When a Ti atom (bonded to 4 Br, and to Ru of the surface) of intact adsorbed TiBr4 on clean RuAl(110) surface (coverage 1.00 per nm²) is calculated with r2SCAN on r2SCAN+rVV10 geometries (remark: partly dissociated, with a bond stretched by over 18%; at best metastable, as a reacted form is lower), the initial-state Bader charge of Ti (no core hole) is 1.53 e, the Bader charge on Ti in the core-hole state, including the charge of the hole is 1.19 e and the Bader electron gain ΔN of the adsorbate in response to core ionization (overestimates the transferred charge) is 1.20. We ran r2SCAN on r2SCAN+rVV10 geometries on a surface Ti atom (bonded to 5 N, and to As of the adsorbate; 0.1 Å below the adsorbate-free surface's top heavy atom) beside intact adsorbed AsH3 on clean TiN(100) surface (coverage 0.86 per nm²) and found that its initial-state Bader charge of Ti (no core hole) is 1.79 e and its Bader charge on Ti in the core-hole state, including the charge of the hole is 1.41 e.